{"formula": "α-cristobalite SiO2(101) terminated by 4.9 non-geminal single silanol groups per nm²", "case": "reaction O-MoCl4* + Si2H6 → O-MoHCl3* + SiH2(SiH3)Cl (ligand swap with a co-reactant; following O-H* + MoCl5 → O-MoCl4* + HCl; the grafted Mo is bonded to one O of the surface), 1.63 nm² cell", "xc": "r²SCAN+rVV10", "remark": "not checked against measurements", "activation energy with respect to the adsorbed reactant [eV]": 0.65, "E_TS relative to separated reactants [eV]": 0.33, "reverse activation energy from the adsorbed products [eV]": 0.83, "overall reaction barrier, maximum energy rise from any state to a subsequent state, including product desorption [eV]": 0.65}
{"formula": "a-Al2O3 with 7.2 F/nm²", "case": "reaction F* + aniline → NHPh* + HF, 1.11 nm² cell", "xc": "rev-vdW-DF2//r²SCAN+rVV10", "remark": "r2SCAN+rVV10 missed its lab check on barriers; includes a rearrangement of the surface; one patch of a glass that a learned potential made; the slab has a lower form", "energy barrier with respect to the adsorbed state [eV]": 2.23}
{"formula": "slab of Si(110) whose top-layer atoms are each capped with one H", "case": "etch step (*Si)(*SiH)2SiF + HF(g) + HF(g) → (*Si)(*SiH)SiF2 + *SiH2 + HF(g) (HF breaking the Si-Si chain bond, with a second HF as the proton's relay), 1.25 nm² cell", "xc": "r²SCAN+rVV10", "remark": "this method missed its lab check on barriers; a lower path may exist", "reaction barrier measured from the adsorbed initial state [eV]": 2.01, "TS energy relative to isolated reactants [eV]": 1.27, "reverse activation energy relative to the adsorbed products [eV]": 1.96}
{"formula": "bare TiC(100) surface", "case": "reaction HfCl4 → HfCl3* + Cl*, 1.21 nm² cell", "xc": "rev-vdW-DF2//r²SCAN+rVV10", "remark": "r2SCAN+rVV10 missed its lab check on barriers", "energy barrier with respect to the adsorbed state [eV]": 1.62, "E_TS relative to the separated reactants [eV]": -0.94}
{"formula": "Cu2O(100) model of the Cu native oxide, with 5.6 bridging OH sites per nm²", "case": "reaction C4H10O3P* + H2O → BuPO3H2 + OH* at a full inhibitor layer of butylphosphonic acid (bound by BuPO3H2 + OH* → PC4H10O3* + H2O; 5.6 per nm²), 1.43 nm² cell", "xc": "rev-vdW-DF2//r²SCAN+rVV10", "remark": "r2SCAN+rVV10 missed its lab check on layers' densities and losses; a higher saddle may lie on the way", "energy barrier with respect to the adsorbed state [eV]": 1.36, "E_TS relative to the separated reactants [eV]": 1.24}
{"formula": "clean Mo(110) surface", "case": "reaction Mo(NtBu)2(NMe2)2 → Mo(NtBu)(NMe2)2* + NtBu* (Mo(NtBu)2(NMe2)2 = bis(tert-butylimido)bis(dimethylamido)molybdenum), 1.54 nm² cell", "xc": "optB88-vdW//r²SCAN+rVV10", "remark": "r2SCAN+rVV10 missed its lab check on barriers", "energy barrier with respect to the adsorbed state [eV]": 0.43, "E_TS relative to the separated reactants [eV]": -4.22}
{"formula": "β-Si3N4(0001) terminated with 6.0 NH2 and 6.0 NH groups per nm²", "case": "reaction N-AlMe(OiPr)* + NH3 → N-Al(NH2)(OiPr)* + CH4 (co-reactant's ligand exchange; following N-H* + AlMe2(OiPr) → N-AlMe(OiPr)* + CH4; the grafted Al is bonded to one N and two NH2 of the surface), 1.50 nm² cell", "xc": "rev-vdW-DF2//r²SCAN+rVV10", "remark": "r2SCAN+rVV10 missed its lab check on barriers; a lower path may exist", "activation energy with respect to the adsorbed reactant [eV]": 1.11, "E_TS relative to separated reactants [eV]": 0.76, "reverse barrier relative to an intermediate state [eV]": 1.85, "overall reaction barrier, maximum energy rise from any state to a subsequent state, including product desorption [eV]": 1.11}
{"formula": "Si(001)-(2×1) with all other surface sites capped by H", "case": "reaction Si2H5* + H* → SiH2* + SiH4(g) (elimination from an adsorbed fragment; the group's SiH3 leaves with the other site's H) at neighbouring atoms of two dimers in one row (Ge-Si2H5 and Ge-H), 2.36 nm² cell", "xc": "RPBE//r²SCAN+rVV10", "remark": "not checked against measurements", "activation energy [eV]": 2.40, "reverse activation energy from the adsorbed products [eV]": 1.48}
{"formula": "clean m-HfO2(-111)", "case": "etch step CCl4(g) → CCl3 (near the surface, with no covalent bond to it) + Cl (on 1 Hf), where the CCl3 is held as a cation (CCl4 breaking its C-Cl bond), 1.31 nm² cell", "xc": "RPBE//r²SCAN+rVV10", "remark": "not checked against measurements; the saddle may be that of another motion", "reaction barrier with respect to the adsorbed reactant [eV]": 0.91, "transition state energy with respect to the separated reactants [eV]": 1.29, "transition-state energy relative to the final state, E_TS − E_FS [eV]": -0.11, "E_a,overall (largest rise from any state to a later one) [eV]": 1.40}
{"formula": "Ru(0001) surface covered by disordered RuO2 with 3.8 OH/nm² (Ru native-oxide model)", "case": "reaction [C4H9S]* + Ru(tmm)(CO)3 → [C4H9S]Ru(tmm)(CO)2* + CO (Ru(tmm)(CO)3 = tricarbonyl(trimethylenemethane)ruthenium) at a full inhibitor layer of butanethiol (bound by BuSH + OH* → C4H9S* + H2O; 3.8 per nm²), less one molecule per cell,, 1.57 nm² cell", "xc": "r²SCAN+rVV10", "remark": "not checked against measurements; an unconfirmed saddle; one patch of a glass that a learned potential made; the reference layer relaxed to a lower form", "energy barrier with respect to the adsorbed state [eV]": 2.04}
{"formula": "Ru(0001) with a (2×2) overlayer of 0.25 ML O in hcp hollow sites", "case": "reaction aniline → C6H6N* + H* (by C-H scission, on the surface's metal atoms), 1.01 nm² cell", "xc": "rev-vdW-DF2//r²SCAN+rVV10", "remark": "r2SCAN+rVV10 missed its lab check on barriers", "energy barrier with respect to the adsorbed state [eV]": 1.07, "E_TS relative to the separated reactants [eV]": -0.47}
{"formula": "hydroxylated monoclinic ZrO2(-111), with 4.5 bridging OH per nm²", "case": "reaction C2H3O2* + H2 → AcOH + H* at a full inhibitor layer of acetic acid (bound by AcOH + OH* → C2H3O2* + H2O; 4.5 per nm²), 1.33 nm² cell", "xc": "HSE06-D3(BJ)//r²SCAN+rVV10", "remark": "r2SCAN+rVV10 missed its lab check on layers' densities and losses; an unconfirmed saddle", "energy barrier with respect to the adsorbed state [eV]": 1.06, "E_TS relative to the separated reactants [eV]": 0.83}
{"formula": "hydroxylated wurtzite ZnO(10-10), with 3.0 terminal OH, 3.0 bridging OH and 3.0 H2O per nm²", "case": "reaction O-H* + SiMe3(NMe2) → O-SiMe3* + HNMe2 (first ligand exchange), 1.34 nm² cell", "xc": "HSE06-D3(BJ)//r²SCAN+rVV10", "remark": "r2SCAN+rVV10 missed its lab check on barriers", "activation energy with respect to the adsorbed reactant [eV]": 0.70, "E_TS relative to separated reactants [eV]": -0.06, "reverse activation energy from the adsorbed products [eV]": 0.82, "overall reaction barrier, maximum energy rise from any state to a subsequent state, including product desorption [eV]": 0.70}
{"formula": "clean Cu(111) surface", "case": "reaction HCOOH → O2CH* + H* (by O-H scission), 0.88 nm² cell", "xc": "rev-vdW-DF2//r²SCAN+rVV10", "remark": "r2SCAN+rVV10 missed its lab check on barriers", "energy barrier with respect to the adsorbed state [eV]": 0.63, "E_TS relative to the separated reactants [eV]": 0.23}
{"formula": "non-crystalline SiBCN with 8 atom % H (represented by Si28B24N54C8H10)", "case": "reaction B-N + NH3 → B-NH2 + H-N of one molecule with one B-N bond, mean over 3 typical bonds", "xc": "rev-vdW-DF2 on r²SCAN+rVV10 geometries", "remark": "barely checked against measurements; the glass is a bond-switching model; this glass's gap and easiest reactions may be those of defects; probably about 0.2 eV too low, to judge by coupled cluster on molecules; at some sites the attacked bond doesn't fully break; at some sites it includes the molecule's move from another atom, where it may react more easily", "transition-state energy above the molecule's lowest state beside the bond [eV]": 2.28}
{"formula": "MgO(111) hydroxylated to 13.1 bridging OH per nm²", "case": "reaction OH* + aniline → NHPh* + H2O (surface group's replacement), 0.91 nm² cell", "xc": "RPBE//r²SCAN+rVV10", "remark": "not checked against measurements; a lower path may exist; the product isn't quite the equation's", "activation energy with respect to the adsorbed reactant [eV]": 2.29, "E_TS relative to separated reactants [eV]": 2.56, "reverse activation energy from the adsorbed products [eV]": 0.27}